DFT results

compound  space group  functional  result
SrCaV(PO₄)₂  P-1, #2  r2SCAN+U  theoretical band gap 2.99 eV
FeV₃O₈  Cm, #8  r2SCAN+U shifted to the HSE06 gap  refractive index at 589 nm (along c) 2.75; refractive index at 589 nm (at 4° from b) 3.07; refractive index at 589 nm (nearly perpendicular to the bc plane) 3.29
La₂YGaO  P4/mmm, #123  r2SCAN  volume 23.8 Å³/atom
ScCu₄Zn₈  I4/mmm, #139  r2SCAN  interband ε2 (3 eV) 15; interband ε2 (5 eV) 5.7